Formula	Space group	System	observed	Method	Remark	Result
Ga$_8$TeSe$_5$S$_2$	P1	P substitutional on S ($\mathrm{P_{S}}$) (site 1 of 2), 1 out of 4	-	mBEEF	doubtful: the moment doesn't fit the electron count, so bands are partly filled on this k-mesh	net spin magnetic moment per cell 0.556 Bohr magnetons; maximum spin magnetic moment on a single atom 0.071 Bohr magnetons
IrB$_3$	P6$_3$/mmc	-	-	r2SCAN meta-GGA	-	lattice parameter a 2.929 Å; c 9.184 Å; ρ 10.93 g/cm3; average nearest-neighbor distance 1.826 Å; min. internuclear distance 1.587 Å
Mg$_3$RuPd$_2$Sn$_3$	P$\bar{6}$2m	Bi substitutional on Sn ($\mathrm{Bi_{Sn}}$), 1 out of 9	-	DFT (PBEsol)	-	substitution energy 0.6 eV
WHfTiS$_6$	P312	-	-	PET-OMat-S (machine-learned potential)	-	Voigt–Reuss–Hill shear modulus 55.11 GPa; Young's modulus (Voigt–Reuss–Hill average) 140.6 GPa; frequency of the highest optical mode at Γ in the computed cell 411.8 cm^-1; E$_{mix}$ (ref. WTi$_2$S$_6$ and WHf$_2$S$_6$, both P$\bar{3}$1m) 1.729 meV/atom; Poisson's ratio (Voigt–Reuss–Hill average) 0.276; longitudinal wave speed c$_L$ in a polycrystal 5.598 km s⁻¹
YAuAl	Pnma	Cd substitutional on Au ($\mathrm{Cd_{Au}}$), 1 out of 8	-	PET-OMat-S (machine-learned potential)	-	substitution energy 1.4 eV
MnNiF$_6$	R$\bar{3}$	Mg substitutional on Mn ($\mathrm{Mg_{Mn}}$), 1 out of 4	-	r2SCAN+rVV10	-	net spin magnetic moment per cell 19 Bohr magnetons; maximum spin magnetic moment on a single atom 2.637 Bohr magnetons
CdHgSTe	R3m	neutral Cd-on-Hg antisite (next to 3 S and 1 Te), 32-atom cell	-	r2SCAN0	-	calculated largest energy gap near the Fermi level 0.780 eV; calculated ε(lowest unoccupied) − ε(highest occupied) 0.780 eV
ScAl$_2$	P6$_3$/mmc	-	ScAl2 (Fd-3m): density 3.017 g/cm³ (X-ray density)	r2SCAN meta-GGA	-	lattice parameter a 5.331 Å; c 8.761 Å; ρ 3.047 g/cm3; average nearest-neighbor distance 2.787 Å; min. internuclear distance 2.599 Å
Ta$_5$Nb$_5$C$_2$N$_3$	P3m1	W substitutional on Ta ($\mathrm{W_{Ta}}$) (site 1 of 5), dopant: W, 6.67%	-	HSE06 hybrid DFT	-	DOS within ~0.4 eV of E$_F$ 0.322 states/eV per atom
YZn6Ga2	P4/mmm	-	-	BEEF-vdW	-	DOS within ~0.4 eV of E$_F$ 0.254 states/eV per atom
YScN$_2$	Pmmm	-	-	SevenNet-l3i5 (machine-learned potential)	-	atomic volume 13 A^3/atom
beta-TeO$_3$	-	Zr substitutional on Te ($\mathrm{Zr_{Te}}$), 1 out of 8	-	r2SCAN-L	doubtful: it includes the strain energy of another functional's geometry	substitution energy -4.5 eV
CsYLuBr$_7$	Amm2	-	-	DD-r2SCANH	-	calculated electronic band gap 5.3 eV
Pd$_6$ZnSi	I4/mmm	-	-	DFT (PBEsol)	-	stiffness matrix element C33 231.3 GPa; stiffness matrix element C44 90.76 GPa; Poisson's ratio (Voigt–Reuss–Hill average) 0.372; longitudinal wave speed c$_L$ in a polycrystal 4.939 km s⁻¹; S-wave velocity of the polycrystalline material 2.228 km s⁻¹; Debye temperature from elastic wave velocities 310.6 K
In7GaTe2Se6	Pm	neutral Se vacancy (site 1 of 6), 32-atom cell, from the pure elements	-	rVV10	-	E$_{form}$ 2.3 eV
Lu2Ge2O7	C2/m	Cl substituting for O (site 3 of 3), 1 in 21	-	CAM-B3LYP	-	calculated ε(lowest unoccupied) − ε(highest occupied) 4.724 eV; net spin magnetic moment per cell 1 Bohr magnetons; maximum spin magnetic moment on a single atom 0.157 Bohr magnetons
NbMo	P4/nmm	(100) surface plane, 6.8-Å-thick slab	-	r2SCAN+SOC	-	DOS within ~0.2 eV of E$_F$ 1.033 states/eV per atom
Hg$_2$Zn$_3$Se$_4$Te	R3m	(010) surface plane, 8.4-Å-thick slab	-	MACE-MPA-0+D3(BJ) (machine-learned potential)	-	surface energy σ 0.4 J m-2
hexagonal Ti$_5$Si$_3$	-	Co substitutional on Si ($\mathrm{Co_{Si}}$), 1 out of 12	-	DFT-LDA	doubtful: it includes the strain energy of another functional's geometry	substitution energy 2.1 eV
V2IrC	R3m	(11-20) surface, 4.2 Å film	-	HSEsol	-	calculated electronic band gap 0.0 eV
Zr$_{10}$Mo$_{10}$B$_2$C$_{13}$	P1	middle pair	-	DFT-LDA	-	DOS within ~0.4 eV of E$_F$ 0.455 states/eV per atom
Rb$_2$TcBr$_2$I$_4$	C2/m	(001) surface plane, 18.9-Å-thick slab	-	DFT (PBEsol)	doubtful: a label or description may not fit the structure that was computed	work function φ 5.1 eV
FrTlCl3	Fm-3m	(110) surface, 7.8 Å film	-	DFT (PBEsol)	-	electron affinity 4.5 eV
Mg$_2$ZnO$_3$	-	(001) surface slab, ~13 Å thick ({100} of the parent cubic lattice), outermost Zn replaced by Cd	-	HSE06 hybrid DFT	-	calculated electronic band gap 1.6 eV